Computed values

- Al on a Hf site at the (101) twin boundary of monoclinic HfO$_{2}$, substituting on the most compressed Hf site, charge -1, one solute atom per 0.82 nm²: r²SCAN (remark: not checked against measurements; no finite-size charge correction) segregation energy from a substitutional site in bulk HfO2 (negative if bound) -0.15 eV